Simulation summary

crystal  space group  method  polycrystalline shear modulus in the Voigt-Reuss-Hill approximation [GPa]  polycrystalline Young's modulus (Hill) [GPa]  largest normal-mode wavenumber at the simulation cell's Brillouin-zone center [cm-1]  isotropic Poisson ratio (VRH)  polycrystalline P-wave velocity [km s⁻¹]  polycrystalline shear wave velocity [km s⁻¹]  measured
MgSiO3  C2/m  MACE-MPA-0 (machine-learned potential)  57.25  154.4  951.0  0.348  8.344  4.025  MgSiO3 (bridgmanite, Pnma): transverse speed of sound = 6.69 km/s; MgSiO3 (orthorhombic): Poisson's ratio = 0.216 (single crystal, 298 K, Hill average from single-crystal elastic constants, Brillouin scattering); MgSiO3 (perovskite): shear modulus = 175 GPa (aggregate average, Brillouin spectroscopy); MgSiO3 (perovskite, Pnma): longitudinal speed of sound = 10.7 km/s (300 K); MgSiO3 (phase not stated): Young's modulus = 90 GPa (ceramic)